Simulation summary

Crystal  Space group  Case  Method  Remark  Result
wurtzite-structured ZnO(10-10) with no adsorbates  -  reaction Sn(NMe2)4 → Sn(NMe2)3* + NMe2* (dissociative adsorption), 1.34 nm² surface cell  RPBE//r2SCAN+rVV10  r2SCAN+rVV10 missed its lab check on barriers; a lower path may exist; charge probably enters the slab's conduction band, so it's sensitive to the k-mesh and method; crowded by its periodic images; the saddle may be that of another motion  reverse barrier 0.71 eV
GaN  -  Sn-Fe pair (Sn_Ga–Fe_Ga), lowest formation energy configuration for each q  DD-r2SCAN  its two charges lie on unlike sites or axes; not checked against measurements  E(1+/0) - E_VBM 2.60 eV; pressure coefficient of the (+1/0) transition level relative to the valence band maximum 9 meV/GPa; pressure coefficient of the depth of the (+1/0) charge transition level below the conduction band edge 29 meV/GPa
the reaction Mo(N(CH3)2)4* + H* → Mo(N(CH3)2)3* + HN(CH3)2* on Si-terminated hexagonal MoSi2(10-11)  -  -  harmonic transition-state theory on rev-vdW-DF2  this method missed its lab check on barriers; only an estimate, as no saddle converged; further bonds break past the saddle  log10 k_fwd (s⁻¹ per site, unit coverages) at 200 °C 5.1; log10 k_fwd (s⁻¹ per site, unit coverages) at 300 °C 6.9; log10 k_fwd (s⁻¹ per site, unit coverages) at 400 °C 8.2; log10 of the reverse reaction rate per site in s⁻¹ at unit coverages and 300 °C -4.5
(0001)-oriented wurtzite-type Al0.67Sc0.33N between Ru(0001) electrodes at zero bias  -  8 cation planes thick, ordered alloy with zigzag chains of the rarer cation, hcp Ru strained to fit the film, abrupt single-domain model, with 1/3 N removed for each outermost cation at its top interface, polarized toward the top interface, at the interface that the polarization points away from  r2SCAN+rVV10  not checked against measurements  interfacial N–Ru contact density (N in the film, Ru in the electrode) 16.9 per nm²; smallest interatomic separation between film-side N and electrode-side Ru 2.07 Å; average N–Ru contact length (N in the film, Ru in the electrode) 2.31 Å; interfacial Sc–Ru contact density (Sc in the film, Ru in the electrode) 13.3 per nm²; smallest interatomic separation between film-side Sc and electrode-side Ru 2.68 Å; average Sc–Ru contact length (Sc in the film, Ru in the electrode) 3.12 Å
monoclinic BiSbTe3  P2/m  Pt at the Bi position, chemically ordered alloy  HSE06  a further charge may be stable; this method missed its lab check  highest stable charge q 1 e; minimum stable charge state -1 e
otherwise H-covered Si(001)-2×1  -  band of the Si-Si stretch of SiH3 bonded to Si (mixed with the motion of the slab's own bonds; 2 modes per cell) at the reacting site after the step Si2H6(g) → SiH3* + SiH3* (at the two atoms of one dimer (bare Si and bare Si)), 2.4 nm² cell  rev-vdW-DF2  not checked against measurements; the product may have lower forms  per-cell infrared absorption intensity for light polarized normal to the surface 0.0 km/mol
reaction ScCp2Cl* → Sc(cyclo[CCHCHCHCH])CpCl* + H* on Al/Sc-terminated Al3Sc(111) precovered with 15.3 Al per nm²  -  surface cell area 2.03 nm²  harmonic transition-state theory on rev-vdW-DF2  this method missed its lab check on clean surfaces' barriers; the surface itself rearranges; the layer rearranges into a higher form than its reference, and a lower one may exist; may be too fast, as any rise to the separated fragments isn't counted  200 °C forward rate constant, log10(k/s⁻¹) -0.7; 300 °C forward rate constant, log10(k/s⁻¹) 1.6; 400 °C forward rate constant, log10(k/s⁻¹) 3.3
W  -  migration of the Nb_W–Vac_W pair, path: the lowest for long-range travel  PBEsol  this method missed its lab check  lowest principal value of the migration dipole tensor, P_saddle − ⟨P_ground⟩ with the ground state averaged over its orientations (positive when it dilates the lattice) -4.9 eV; intermediate principal value of the saddle-point elastic dipole tensor relative to the orientation-averaged ground state (positive = expansive) 4.1 eV; max. principal value of the migration dipole tensor, transition state minus orientational average of the ground state (> 0 for expansion) 4.6 eV